First-principles data

gaseous Ru(cod)(CO)3⁺, doublet, cation of: tricarbonyl(1,5-cyclooctadiene)ruthenium; ωB97X-D3(BJ); minimum center–ligand bond length r(Ru–C): 1.938 Å; longest Ru–C distance from the central atom to a ligand: 2.336 Å; smallest angle subtended at ruthenium by two bonded carbon atoms: 91 °; largest angle subtended at Ru by two C atoms: 94 °; smallest C-Ru-cod angle: 103 degrees; largest C-Ru-cod angle: 132 degrees
CsCl-type RuAl(110) with 8.0 H atoms/nm², randomly deposited and annealed, mean of 2 samples, 101 Å² surface cell; r²SCAN (remark: not checked against measurements); share of surface-reflected electrons that conserve k∥: 0.82; fraction of electrons undergoing interband reflection: 0.32
Lu-substituted wurtzite AlN (16.7% cation-site substitution), (0001) film at +1% biaxial strain, one quasi-random Al40Lu8N48 cell; r²SCAN (remark: not checked against measurements); piezoelectrically stiffened longitudinal sound velocity along the c axis: 8.08 km/s
dissociation of adsorbed CoH(PF$_3$)$_3$ into adsorbed CoH(PF$_3$)$_2$ and PF$_3$ on the Si-terminated CoSi$_2$(111) surface; RPBE//rev-vdW-DF2; E$_a$ from the adsorbed reactant: 0.76 eV
acac-covered CoAl(110) with Al/Co termination, 0.91 nm² cell, acac: acetylacetonate; RPBE//rev-vdW-DF2 (remark: not checked against measurements; the surface itself rearranges); adlayer formation energy per adsorbate at 3.3 nm⁻², from CH$_4$(g), H$_2$O(g) and H$_2$(g): 6.52 eV
gas-phase dissociative ionization e⁻ + MoOCl(NMe2) → MoOCl⁺ + NMe2 + 2 e⁻; PBE0-D3(BJ)//ωB97X-D3(BJ) (remark: not checked against measurements; a ground state's spin is unsure); thermodynamic threshold energy at 0 K: 11.60 eV
ruthenium at the coincidence interface joining the (111) face of copper to the tantalum-terminated (0001) face of trigonal Ta$_2$N, substituting on the most compressed Cu site, one solute atom per 0.72 nm², matched at 13:9 surface cells, rotated by 13.9°, Ta2N strained by -1.2% and -1.2%; r²SCAN (remark: not checked against measurements; an idealized interface, with no sites tried inside the Ta2N; the solute relaxes over 1 Å off that site); segregation energy relative to a substitutional site in bulk Cu (negative = favorable segregation): -0.33 eV
β-Si3N4(0001) with 6.0 NH2 and 6.0 NH per nm², Cl atom (in Cl2H2NZr; bonded to Zr; accepting an H bond from N; Cl-Zr 2.56 Å) of the adsorbed product of the step N-ZrCl3* + NH3 → N-ZrCl2(NH2)* + HCl (earlier: ZrCl4 binds at N-H and loses Cl as HCl), coverage 0.67 per nm²; HSE06 ΔSCF on r2SCAN+rVV10 geometries (remark: its lab check passed, but had no case like this; the product may have lower forms); Cl 2p3/2 BE (vs. E$_{vac}$ of the adsorbate-free surface, one-point calibration to experiment): 201.60 eV